Simulation summary

[r²SCAN] Ta_Zr in a-Zr41Si11N48, averaged over the different sites (remark: not checked against measurements; a learned potential made the glass; the electronic state varies in some hops; sites were chosen for an easy hop of the host's atom): barrier to hop into a neighbouring Zr vacancy = 2.25 eV, activation energy of the vacancy hop relative to Zr's own (barrier difference less binding) = 0.26 eV